TiSnS$_3$Se (Pm) was studied in LDA (remark: doubtful: it includes the strain energy of another functional's geometry), where its formation energy per atom equals -0.88 eV atom⁻¹.